## TaV5N10 (Cm)
DFT-HSE06 results
remark: doubtful: it includes the strain energy of another functional's geometry
ΔE_mix vs. Cmcm Ta3N5 and Cmcm V3N5: 27.08 meV per atom